compound; space group; theory; distance to the next valence band [eV]
MgLiNaO2; No. 156; r2SCAN meta-GGA; 0.00
Cu3Er2CsS5; No. 63; r2SCAN meta-GGA; 0.01